Simulation summary

| Compound | Space group | Case | Theory | Result |
|---|---|---|---|---|
| Pt₅Al | Cmmm | cobalt atom occupying a platinum lattice site (site 1 of 3), 1 in 30 | DFT (r2SCAN) | substitution energy -0.33 eV |
| Ti₄N₃ | Cmmm | neutral missing titanium atom (4-fold site), 28-atom cell | DFT-PBEsol | density of states within about 0.4 eV of the Fermi level 0.410 states/eV per atom |
| IrRhPt₄Al₈ | P2/m | - | DFT-PBEsol | density of states within about 0.4 eV of the Fermi level 0.162 states/eV per atom; shear modulus (Hill average) 92.73 GPa; Young's modulus (Hill average) 237.1 GPa; highest zone-centre vibration of the computed cell 411.5 cm⁻¹; energy of mixing from RhPt2Al4 and IrPt2Al4 in the R-3m structure 0.338 meV/atom; Poisson's ratio (Hill average) 0.278 |
| BaAg₂Bi₂(100) surface | P4/nmm | 7.4 Å film | DFT (r2SCAN) | surface energy 0.55 J/m² |
| Pt₃Al₂(0001) surface | P6₃/mmc | 13.0 Å film | r2SCAN+SOC | theoretical band gap 0.00 eV |
| Ca₂Pd₃AuSi₄ | P-4m2 | neutral missing calcium atom, 40-atom cell, from the pure elements | r2SCAN+SOC | formation energy 3.73 eV |
| ScHfN | P3m1 | neutral hafnium antisite on the scandium site, 27-atom cell | r2SCAN+SOC | density of states within about 0.4 eV of the Fermi level 0.661 states/eV per atom |
| IrNi₃Si₄ | R3 | manganese atom occupying a nickel lattice site, 1 in 12 | DFT-PBEsol | density of states within about 0.4 eV of the Fermi level 0.316 states/eV per atom |